DFT results

compound, symmetry, case, functional, remark, result, experimental value
MoW3Si2C6, "P3m1, trigonal", "neutral C-site vacancy (V_C) (site 6 of 6), 48 atoms/cell", v2-sregTM, -, DOS near EF (about ±0.4 eV) 0.445 states/eV per atom, -
Mg3Rh2PdIn3 intermetallic, "P-62m, hexagonal", "Ag replacing Rh (Ag_Rh), 1/6 substitution", SG4, -, energy of substitution 0.7 eV, -
ThOPo, "P4/nmm, tetragonal", "freestanding sheet, layer count 2", HISS, -, electron affinity (EA) 4.1 eV, -
lanthanum copper nickel germanide (LaCuNiGe2), "P4/nmm, tetragonal", "(1 0 0) surface plane, 4.2 Å thick film", DFT (LDA), doubtful: it includes the strain energy of another functional's geometry, surface energy γ 1.4 J/m^2, -
Al2B6N5P3, "P3m1, trigonal", -, PET-OMat-S (machine-learned potential), -, bulk modulus B0 200 GPa, -
In7N2PAs4, "Imm2, orthorhombic", "neutral P self-interstitial (P_i), 28-atom cell, μi = μi(pure element)", MACE-MPA-0 (machine-learned potential), -, formation energy E_f 0.3 eV, -
Ti3Ga intermetallic, "Pmmn, orthorhombic", "(1 0 0) surface plane, 6.9 Å thick film", MS-B86bl, -, DOS near EF (about ±0.2 eV) 1.288 states/eV per atom, -
Sr2Pd2Ga intermetallic, "Immm, orthorhombic", "(1 0 0) surface plane, 4.3 Å thick film", rMGGAC, -, DOS near EF (about ±0.2 eV) 0.549 states/eV per atom, -
Ti3Pd5 intermetallic, "P4/mmm, tetragonal", -, DFT-PBEsol, -, DOS near EF (about ±0.4 eV) 0.771 states/eV per atom, -
OsK2O2Cl4(1 0 1) surface, "I4/mmm, tetragonal", 21.7 Å thick film, r2SCAN+SOC, -, ionization potential (IP) 6.4 eV, -
alpha-manganese molybdate, -, -, DFT-PBEsol, not the ground state, E_f -1.8 eV per atom, "formation enthalpy -284.8 kcal/mol (298 K, solution calorimetry)"
Au3Ag3Ga intermetallic, "P63/m, hexagonal", "Pb replacing Ga (Pb_Ga), 1/4 substitution", BEEF-vdW, -, DOS near EF (about ±0.4 eV) 0.297 states/eV per atom, -